DFT results

Q: What does HSE06 on r2SCAN geometries give for As_Si at the 30° Shockley partial in Si (elemental silicon) (space group Fd-3m) (Burgers vector 1/6⟨112⟩, line along ⟨110⟩, glide plane (111), core structure: glide set, with its core atoms paired along the line, one defect per 15.4 Å of line) (remark: not checked against measurements)?
A: The most stable charge state (at the core, Fermi level at mid-gap) is 1 e and the most stable charge state (in the bulk, Fermi level at mid-gap) is 1 e.

Task: estimate the PBEsol on r2SCAN geometries result for an Li atom inserted into amorphous SiOCN containing 11% H (Fermi level at mid-gap) (remark: not checked against measurements; the glass is a bond-switching model).
Answer: most stable charge state 1 e

Task: estimate the r2SCAN+rVV10 on r2SCAN geometries result for an extra K atom in amorphous ZrO2 (Fermi level at mid-gap) (remark: not checked against measurements; a learned potential made the glass).
Answer: most stable charge state 1 e

Task: estimate the HSE06 on r2SCAN geometries result for copper on the gallium sublattice at the Ga-core 90° Shockley partial dislocation in GaAs (gallium monoarsenide) (space group F-43m) (Burgers vector 1/6⟨112⟩, line along ⟨110⟩, glide plane (111), core structure: glide set, with the double-period reconstruction, one defect per 16.0 Å of line) (remark: not checked against measurements).
Answer: most stable charge state (at the core, Fermi level at mid-gap) 0.00 e, most stable charge state (in the bulk, Fermi level at mid-gap) -2 e, transition level above the bulk valence band (+2/0, at the core) 0.60 eV, transition level above the bulk valence band (0/-1, in the bulk) 0.12 eV and transition level above the bulk valence band (-1/-2, in the bulk) 0.49 eV

Task: estimate the DD-PBE0 on r2SCAN geometries result for an added Al atom in a-TiSi2O6 (Fermi level at mid-gap) (remark: not checked against measurements; a learned potential made the glass; the cell was lower at charge +2, which isn't counted).
Answer: most stable charge state 3 e

Q: What does DD-PBE0 on r2SCAN geometries give for an extra Mo atom in OSG (SiCOH) with a methyl group on every Si (Fermi level at mid-gap) (remark: not checked against measurements; the glass is a bond-switching model; a higher charge may be more stable)?
A: The most stable charge state is 1 e.